YbMn4Cm3O12 (No. 6) | r²SCAN+U | net magnetic moment: 6 μB per formula unit | magnetization: 0.30 T | DOS spin polarization at EF: -100 %
LaCmPo6 (No. 38) | r²SCAN+rVV10 | net magnetic moment: 0.00 μB per formula unit
Cs2KCmF6 (No. 2) | r²SCAN | net magnetic moment: 7 μB per formula unit | magnetization: 0.37 T
BaMnCm2S5 (No. 140) | r²SCAN | net magnetic moment: 0.00 μB per formula unit